Calculated properties

- BaFe₂S₄ (P6₃22): PBEsol+U largest local magnetic moment (spin contribution) 3.501 Bohr magnetons
- rhombohedral bismuth ferrite, pressure: 2.5 GPa: DFT-PBEsol largest local magnetic moment (spin contribution) 3.884 Bohr magnetons [expt.: BiFeO3 (perovskite, R3c) at ambient pressure: ordered moment 3.7 μB (for Fe, neutron diffraction)]